Calculated properties

InGaZnO4 (amorphous, low density, 5.24 g/cm³), Ga atom (bonded to 4 O; 3.62 Å from the defect) at interstitial H (charge -1; as H on metal; nearest metals Ga at 1.5 Å, Zn at 2.7 Å, Ga at 2.8 Å, Ga at 3.0 Å and In at 3.0 Å) | HSE06 on r²SCAN geometries (remark: such values missed their lab check; a learned potential made the glass; usually not the lowest form at this charge) | C_Q(⁷¹Ga): 20.7 MHz